Simulation summary

GaIn2BAs4 [No. 156] was studied in PET-OMAD-S (machine-learned potential), where its stiffness matrix element C44 equals 25.40 GPa, its ν_VRH equals 0.309, its theoretical Vickers hardness (H_v, empirical model) equals 4.220 GPa, its longitudinal sound velocity v_l (polycrystalline) equals 4.296 km/s, its S-wave velocity of the polycrystalline material equals 2.257 km/s and its Debye temperature from elastic wave velocities equals 263.9 K.

LaPd4Zn2 [I4/mmm] was studied in AM05, where its DOS near E_F (about ±0.2 eV) equals 0.395 states/eV per atom.

Within N12, half-Heusler HfCoBi [F-43m] (remark: without LO-TO splitting) is found to have a highest Γ-point phonon frequency of 223 cm^-1.

NaAgF2 [No. 11] (uniaxially strained by +2% along [100], zero transverse strain) was studied in PBEsol (remark: without LO-TO splitting), where its highest Γ-point phonon frequency equals 293 cm^-1.